DFT-PBEsol predicts that a (100)-oriented surface of monoclinic Ta3Mo (C2/m) (film 13.8 angstroms in thickness) has an electronic density of states near the Fermi level (within about 0.2 eV) of 1.095 states/eV per atom.
rMS-RPBEl gives a neutral iron antisite on the palladium site (Fe_Pd) in cubic Fe2Pd (Fd-3m) (supercell size: 24 atoms) an electronic density of states near the Fermi level (within about 0.4 eV) of 0.734 states/eV per atom, an electron spin polarization in an energy window around EF of -34.75 %, a cell spin magnetic moment of 48.53 Bohr magnetons and a largest on-site spin moment of 3.031 Bohr magnetons.
mBEEF predicts that nitrogen incorporated on the carbon sublattice (N_C) in hexagonal V4ZnGeC2 (P-6m2) (1 out of 8) has an electronic density of states near the Fermi level (within about 0.4 eV) of 0.660 states/eV per atom.
DFT-PBEsol predicts that Sn substituting for In (next to 3 P and 1 Sb) in In3GaP2Sb2 (P3m1) (8.33% Sn) (remark: doubtful: the moment doesn't fit the electron count, so bands are partly filled on this k-mesh) has a cell spin magnetic moment of 0.559 Bohr magnetons and a largest on-site spin moment of 0.087 Bohr magnetons.
DFT-HSE06 gives the (001) surface of Ba2VO4 (I4/mmm) (19.9 Å film) a magnetic moment per atom of 0.1 μB per atom.
WC gives monoclinic RbBS3 (P21/c) (remark: doubtful: it includes the strain energy of another functional's geometry) a heat of formation of -0.8 eV/atom.
TM predicts that monoclinic MgCdSeTe (Cc) (remark: doubtful: it includes the strain energy of another functional's geometry) has a heat of formation of -0.7 eV/atom.
DFT-HSE06 predicts that tetragonal ordered Hf0.5Ti0.5Ni4 (P4/m) has a calculated bandgap energy of 0.0 eV.
HSEsol predicts that a (110)-oriented surface of tetragonal V4MoPt5 (P4/mmm) (film 7.6 angstroms in thickness) has a calculated bandgap energy of 0.0 eV.
DFT-HSE06 gives triclinic ordered MgAs1.75P0.25 (P1) a CBM effective mass of 0.45 m_0.
DFT (LDA) gives a (0001)-oriented surface of hexagonal Ru4Rh3 (P63/m) (film 4.3 angstroms in thickness) an electronic density of states near the Fermi level (within about 0.2 eV) of 1.423 states/eV per atom.
DFT-HSE06 predicts that copper incorporated on the rhodium sublattice (Cu_Rh) in tetragonal NbRhCo2 (P4/mmm) (1 out of 8) (remark: doubtful: it includes the strain energy of another functional's geometry) has a ΔE_sub of 1.3 eV.
DFT-PBEsol predicts that a neutral iron antisite on the scandium site (Fe_Sc) (site 2 of 5) in tetragonal Sc12FeAl3 (P4/mmm) (32-atom supercell, referenced to the pure elements) has a defect formation enthalpy ΔHf of 0.7 eV.
DFT-r2SCAN predicts that BaGa2Si2 (Cmcm) has a cell length a of 4.281 angstrom, a unit-cell parameter b of 10.74 angstrom and a length of lattice vector c of 9.972 angstrom.
r²SCAN+SOC gives a (101)-oriented surface of tetragonal Ag3Cu (P4/nmm) (film 8.4 angstroms in thickness) a work function of 4.3 eV.
MACE-MPA-0 (machine-learned potential) predicts that tetragonal YRhNiB2C (I-4m2) (remark: without LO-TO splitting) has a top zone-centre optical mode of 1174 cm^-1.
DFT-r2SCAN predicts that Ba2MoS4 (I4/mmm) has a mean atomic volume of 25 Å³/atom.
DFT-HSE06 gives tellurium incorporated on the bismuth sublattice (Te_Bi) in a sheet of AlBiSe (1 out of 12) a work function of 3.5 eV.
PET-OMAD-S (machine-learned potential) gives a (001)-oriented surface of tetragonal Nb2VAu2 (I4/mmm) (film 15.2 angstroms in thickness) a surface energy of 1.5 J/m2.
DFT-r2SCAN gives lead incorporated on the gallium sublattice (Pb_Ga) in tetragonal Y2Rh3GaGe4 (P-4m2) (1 out of 4) an electronic density of states near the Fermi level (within about 0.4 eV) of 0.430 states/eV per atom.
BEEF-vdW predicts that La4Pd2Sn5 (C2/m) has an electronic density of states near the Fermi level (within about 0.4 eV) of 0.562 states/eV per atom.
DFT-r2SCAN gives neutral interstitial hydrogen (H_i) in trigonal Li2TiN2 (P-3m1) (supercell size: 45 atoms) a largest atomic shift in the host crystal of 0.094 angstrom.
MGGAC gives a (100)-oriented surface of monoclinic CaTi2WO8 (C2/m) (film 3.5 angstroms in thickness) an E_vac − E_VBM of 5.7 eV.
DFT-PBEsol predicts that a (111)-oriented surface of cubic Ba2MgH6 (Fm-3m) (film 13.8 angstroms in thickness) has a surface energy of 0.3 J/m2.
DFT-HSE06 gives a (100)-oriented surface of orthorhombic TiRhSi (Pnma) (film 12.4 angstroms in thickness) a work function of 3.3 eV.
DFT-r2SCAN gives platinum incorporated on the boron sublattice (Pt_B) in tetragonal CuBS2 (I-42d) (1 out of 8) a cell length a of 5.001 angstrom, a length of lattice vector c of 9.340 angstrom, an average distance from the dopant site to its 4 nearest neighbors of 2.313 angstrom and a lattice volume change on a per-atom basis of 3.820 %.
N12 gives a (100)-oriented surface of orthorhombic TaNiGe (Pnma) (film 9.3 angstroms in thickness) an electronic density of states near the Fermi level (within about 0.2 eV) of 0.929 states/eV per atom.
DFT-PBEsol predicts that the (001) surface of KNaZnO2 (C2/c) (8.9 Å film) has an E_vac − E_CBM of 2.0 eV.
DFT-HSE06 gives copper incorporated on the magnesium sublattice (Cu_Mg) in monoclinic MgV2O6 (C2/c) (1 out of 4) a calculated widest gap in the density of states around EF of 3.691 eV, a calculated E_LUMO − E_HOMO of 3.691 eV, a cell spin magnetic moment of 1 Bohr magnetons and a largest on-site spin moment of 0.787 Bohr magnetons.
DFT (LDA) predicts that Nb6MnAl (Pm-3) has an electronic density of states near the Fermi level (within about 0.4 eV) of 0.794 states/eV per atom.
v2-sregTM predicts that tetragonal Pt5AlSn (P4/mmm) has an electronic density of states near the Fermi level (within about 0.4 eV) of 0.496 states/eV per atom.
optPBE-vdW gives a (110)-oriented surface of orthorhombic Mg3Au2Zn2 (Cmmm) (film 11.9 angstroms in thickness) a work function of 4.3 eV.